| compound | space group | theory | a-axis lattice constant [Å] | unit-cell parameter c [Å] |
|---|---|---|---|---|
| UMn4P2 | P42/mnm | PBEsol | 6.964 | 3.575 |